DFT results

the reaction SiH2Br2* → SiH2Br* + Br* on Si/Ti-terminated C54-TiSi2(131) (axes a < b < c) / rev-vdW-DF2 (remark: it probably has a faster way to split) / length of the breaking Si-Br bond in the transition state 3.16 Å / absolute value of the transition-state imaginary frequency, frozen slab 66 cm-1 / net adsorbate charge at the transition state from Bader analysis -0.97 e / ZPE correction to E_a,fwd -0.02 eV